Compound & Space group & Case & Method & Remark & Result \\
\hline
ZnFeLa$_{2}$C & P4/mmm & cadmium at the zinc position (CdZn), 1 out of 6 & r2SCAN meta-GGA & doubtful: the cells may be in different spin or electronic states, so their differences needn't come from the stated change & lattice parameter a 5.396 Å; length of lattice vector c 3.702 Å; average bond length at the dopant site (8 nearest neighbors) 3.327 Å; volumetric strain based on volume per atom 3.138 % \\
HgAg$_{2}$GeSe$_{3}$Te(0 1 0) surface & Cm & film thickness 8.4 Å & DFT-LDA & - & ionisation energy 5.7 eV \\
Ag$_{3}$Au$_{2}$(0 0 1) surface & Immm & film thickness 21.5 Å & r2SCAN meta-GGA & - & D(E) averaged from about 0.2 eV below to about 0.2 eV above E$_{F}$ 0.250 states/eV per atom \\
C & Fd-3m & Se substituting for C, 1 in 54 & HSE06 hybrid DFT & doubtful: it includes the strain energy of another functional's geometry & ΔE$_{sub}$ 15.6 eV \\
BiNaK$_{2}$(10$\bar{1}$0) surface & P6$_{3}$/mmc & film thickness 4.9 Å & HSE06 hybrid DFT & - & calculated lowest direct bandgap 0.553 eV \\
YScCu2O2TeSe & Imm2 & - & SCAN & doubtful: it includes the strain energy of another functional's geometry & alloy formation enthalpy from the P4mm parent compounds YScCu$_{2}$O$_{2}$Se$_{2}$ and YScCu$_{2}$O$_{2}$Te$_{2}$ 9.407 meV atom⁻¹ \\
BiSc$_{3}$Te$_{2}$ & Immm & - & r2SCAN+SOC & doubtful: it includes the strain energy of another functional's geometry & enthalpy of formation -1.1 eV/atom \\
W$_{3}$Ta$_{2}$C$_{5}$ & Amm2 & neutral carbon vacancy (VC) (site 3 of 3), relative to the pure elements, supercell of 30 atoms & r2SCAN+D3(BJ) & doubtful: it includes the strain energy of another functional's geometry & E$_{form}$ 1.7 eV \\
Ni$_{3}$Fe$_{2}$Mn$_{2}$ & Imm2 & - & MACE-MPA-0 (machine-learned potential) & - & atomic volume 11 Å^3/atom \\
Ta4Rh5In & P4/mmm & (110) surface, 6.1 Å film & r2SCAN+rVV10+SOC & - & work function 4.6 eV \\
AlMn$_{2}$Mo & - & (110) surface slab, thickness ≈ 8 Å & PBEsol+DMFT & - & largest paramagnetic-state d-shell local moment at long times 1.724 Bohr magnetons; highest instantaneous on-site magnetic moment of the d electrons 2.581 Bohr magnetons; quasiparticle mass renormalisation 2.727 \\
Zn$_{4}$S$_{3}$Te & R3m & neutral sulfur vacancy (VS) (site 5 of 6), 48-atom supercell & HSE06 hybrid DFT & - & average outward displacement of the defect's nearest neighbors -0.198 Å; max. displacement of host atoms 0.744 Å \\
Ga$_{5}$In$_{2}$P$_{4}$As$_{3}$ & Cm & zinc at the gallium position (ZnGa) (site 2 of 5), 1 out of 10 & r2SCAN+D3(BJ) & - & ΔE$_{sub}$ 0.9 eV \\
Al$_{2}$Y$_{6}$N(1 1 1) surface & Fm$\bar{3}$m & film thickness 16.4 Å & GGA-PBEsol & - & E$_{surf}$ 1.2 J/m^2 \\
MoW$_{3}$S$_{7}$Se & Pm & neutral tungsten-on-sulfur antisite defect (WS) (site 5 of 7), 24-atom supercell & r2SCAN+rVV10 & - & average outward displacement of the defect's nearest neighbors -0.029 Å; max. displacement of host atoms 0.182 Å \\
VZrS$_{2}$Se$_{2}$ & P2/m & free-standing 2D crystal, number of layers: 1 & DFT-LDA & - & D(E) averaged from about 0.2 eV below to about 0.2 eV above E$_{F}$ 0.653 states/eV per atom; spin polarization near the Fermi level 75.34 %; largest local spin magnetic moment μ$_{spin}$ 0.891 Bohr magnetons \\
Hf2NbCN2 & I4mm & Zr substituting for Hf (next to 4 C and 2 N), 1 in 10 & optB88-vdW & doubtful: it includes the strain energy of another functional's geometry & ΔE$_{sub}$ 0.1 eV \\
Pd$_{2}$Sc$_{3}$(1 0 1) surface & P4/mmm & film thickness 12.8 Å & HSE06 hybrid DFT & doubtful: it includes the strain energy of another functional's geometry & E$_{surf}$ 1.5 J/m^2 \\
Pt$_{2}$Si (diplatinum silicide) & P31m & tungsten at the platinum position (WPt) (4-fold site), 1 out of 18 & MS-PBEl & - & D(E) averaged from about 0.4 eV below to about 0.4 eV above E$_{F}$ 0.351 states/eV per atom \\
GeSi$_{4}$ & I4$_{1}$/amd & - & HSE06 hybrid DFT & - & atomic volume 21 Å^3/atom \\
K2TiS3 & C2/c & neutral S vacancy (6-fold site), 24-atom cell & GGA-PBEsol & - & calculated width of the largest electronic gap close to E$_{F}$ 1.505 eV; calculated E$_{LUMO}$ − E$_{HOMO}$ 0.320 eV \\
In$_{3}$Cu$_{2}$Y$_{3}$ & P31m & neutral indium-on-copper antisite defect (InCu), 24-atom supercell & WC & - & D(E) averaged from about 0.4 eV below to about 0.4 eV above E$_{F}$ 0.628 states/eV per atom \\
YAlO3 & Pnma & As substituting for Al, 1 in 8 & DFT-LDA & doubtful: it includes the strain energy of another functional's geometry & ΔE$_{sub}$ 7.4 eV \\
Rb$_{2}$HOCl(0 1 0) surface & P2$_{1}$/m & film thickness 4.4 Å & HSE06 hybrid DFT & - & calculated energy gap 4.5 eV \\
In$_{2}$NAs(1 1 0) surface & Pmc2$_{1}$ & film thickness 10.1 Å & r2SCAN meta-GGA & - & ionisation energy 5.2 eV \\
Cd$_{3}$Mg$_{3}$S$_{2}$Se$_{4}$ & Cm & - & DD-RSH-CAM & - & calculated width of the largest electronic gap close to E$_{F}$ 3.360 eV; calculated E$_{LUMO}$ − E$_{HOMO}$ 3.360 eV \\
TaY$_{6}$O$_{12}$ & R$\bar{3}$ & - & TPSS & - & D(E) averaged from about 0.4 eV below to about 0.4 eV above E$_{F}$ 0.598 states/eV per atom \\
Mn$_{2}$TiSb(1 1 0) surface & Fm$\bar{3}$m & film thickness 8.5 Å & BEEF-vdW & doubtful: it includes the strain energy of another functional's geometry & E$_{surf}$ 1.6 J/m^2 \\
SnSi$_{2}$Ge$_{3}$ & Pm & neutral tin vacancy (VSn) (site 1 of 2), relative to the pure elements, supercell of 24 atoms & HSE06 hybrid DFT & doubtful: it includes the strain energy of another functional's geometry & E$_{form}$ 2.9 eV \\
MoOI$_{2}$Cl$_{2}$ & P1 & - & vdW-DF-C09 & doubtful: the cell and its end members may not have kept one structure & alloy formation enthalpy from the I4 parent compounds MoOCl$_{4}$ and MoOI$_{4}$ 1.810 meV atom⁻¹ \\
CrNa$_{2}$F$_{4}$(0 1 0) surface & P2$_{1}$/c & film thickness 14.0 Å & SCAN+rVV10 & - & electron affinity 1.2 eV \\
CoPt9Sn2 & P4/mmm & - & GGA-PBEsol & not the ground state & lattice parameter a 3.949 Å; length of lattice vector c 11.88 Å \\